First-principles data

| Crystal | Symmetry | Method | Result | observed |
|---|---|---|---|---|
| Au2Se | Pn-3m, cubic | DFT-PBE | density 8.95 g/cm³; cohesive energy 2.91 eV/atom | - |
| BaF8Y2 | C2/m, monoclinic | r2SCAN+rVV10 | density 5.11 g/cm³; energy above competing phases -2 meV/atom; cohesive energy 6.12 eV/atom | density 4.97 g/cm³ (monoclinic, single crystal) |